Computed values

Task: estimate the WC result for Co₇Rh (Fm3̄m).
Answer: density of states within about 0.2 eV of the Fermi level 1.264 states/eV per atom, spin polarisation near the Fermi level -58.42 %, largest spin moment on one atom 1.837 μB, magnetocrystalline anisotropy (positive for an easy axis) 0.000 meV/atom, magnetocrystalline anisotropy per volume (positive for an easy axis) 0.000 MJ/m³ and orbital moment of the most magnetic element 0.086 μB